Task: estimate the r²SCAN result for a Ga atom (bonded to 4 O; 2.82 Å from the defect) at an O vacancy (charge 0; the missing O was bonded to 3 Ga and 1 Zn; nearest metals Ga at 1.4 Å, Ga at 1.8 Å, Zn at 2.6 Å, Ga at 2.8 Å and Ga at 3.5 Å) in amorphous Ga-Zn oxide (Ga:Zn = 5:1) (remark: not checked against measurements; a learned potential made the glass; includes a lasting rearrangement of the glass; with the core hole its sign may differ).
Answer: initial-state Ga 1s core-level binding energy shift relative to the Ga average in the defect-free film -0.21 eV and Ga 1s binding energy shift without final-state effects, relative to the same atom in the absence of the defect -0.28 eV

Q: What does r²SCAN give for a Ga atom (bonded to 4 O; 3.37 Å from the defect) at an O vacancy holding two H (charge +2; as one H on metal and a hydroxyl; the missing O was bonded to 3 Ga; nearest metals Ga at 1.7 Å, Ga at 2.1 Å, Ga at 2.9 Å, Ga at 3.3 Å and Ga at 3.4 Å) in Ga2O3 in the amorphous state (remark: not checked against measurements; a learned potential made the glass; without the cell's charged background, about 0.2 eV higher per unit of positive charge; with the core hole its sign may differ)?
A: The initial-state Ga 1s core-level binding energy shift relative to the Ga average in the defect-free film is 0.63 eV and the Ga 1s binding energy shift without final-state effects, relative to the same atom in the absence of the defect is 0.15 eV.

Task: estimate the r²SCAN result for a Ga atom (bonded to 5 O; 3.91 Å from the defect) at an O vacancy (charge +2; the missing O was bonded to 3 In and 1 Ga; nearest metals In at 2.3 Å, In at 2.3 Å, Ga at 2.5 Å, In at 2.9 Å and Ga at 3.6 Å) in amorphous indium-gallium oxide (1:2 In:Ga) (remark: not checked against measurements; a learned potential made the glass; includes a lasting rearrangement of the glass; without the cell's charged background, about 0.2 eV higher per unit of positive charge; with the core hole its sign may differ).
Answer: initial-state Ga 1s core-level binding energy shift relative to the Ga average in the defect-free film 0.20 eV and Ga 1s binding energy shift without final-state effects, relative to the same atom in the absence of the defect 0.04 eV